* O adsorbed on free-standing monolayer 1T-ZrSe2: DFT-HSE06 (remark: the same atoms are lower as another defect; the spin is unsure; such sites, shapes and spins missed their lab check) μ_spin, net, at charge 0 0.0 μ_B
* substitutional Ga on an Hf site near the amorphous HfO2/amorphous InGaZn4O7 interface, 0.7 Å from interface 1 in a-HfO2, coordinated by 5 O: DFT-HSE06 (remark: one site in one model) total spin magnetisation in charge state 0 1 μ_B, closest-neighbor bond length of the Ga atom, to O, charge state 0 1.864 Å, intrinsic atomic orbital (IAO) partial charge of Ga in charge state 0 1.01 e, highest Hirshfeld atomic spin density, on O, q = 0 0.51 μ_B
* an O vacancy with added 2 H near the interface of amorphous Al2O3 on amorphous InGa3Zn2O8, 0.3 Å into the amorphous InGa3Zn2O8 from interface 1: DFT-HSE06 (remark: one site in one model) total spin magnetisation in charge state +2 0.00 μ_B
* an extra Zn atom in silicon-rich hydrogenated amorphous silicon nitride (SiN:H) with 13% H, charge +2, mean over cells' lowest sites: DFT-r2SCAN (remark: the glass is a bond-switching model) total magnetisation 0 μ_B